First-principles data

DFT (r2SCAN) predicts that an added O atom (bonded to 2 Ti at 1.99 to 2.00 Å and 2 Zr at 2.20 to 2.67 Å; 1.9 Å into the amorphous ZrO2 from the electrode's outer plane) at interstitial O (1.9 Å into the amorphous ZrO2 from the electrode's outer plane) in a stack of amorphous ZrO2 between TiN(001) electrodes with 5.2 more O per nm² (remark: one small model of the interface; includes a wider rearrangement of the stack) has a ground-state Bader charge of O of -1.22 e and a screening charge (electrons gained) on the core-hole atom in bands within roughly 1 eV of E_F of -0.01.
optB88-vdW//rev-vdW-DF2 gives Ru(tmm) adsorbed on Al-terminated RuAl(100) (tmm: trimethylenemethane) (remark: the same calculation in rev-vdW-DF2 missed its lab check) a formation energy w.r.t. Ru(s) + CH4(g) + H2(g) of 3.89 eV.
RPBE gives Au migration by the vacancy mechanism in MnP-type NiSi (space group Pnma) (path: the lowest for long-range travel along one line, on Ni's site, paired with a vacancy of Ni) (remark: not checked against measurements) a barrier height for migration of 2.32 eV.
RPBE//rev-vdW-DF2 gives surface decomposition of SiCl2CH3* to SiClCH3* + Cl* on the Si termination of tetragonal-phase MoSi2(112) (remark: not checked against measurements) an energy change of the surface reaction, each species adsorbed on its own of -0.10 eV.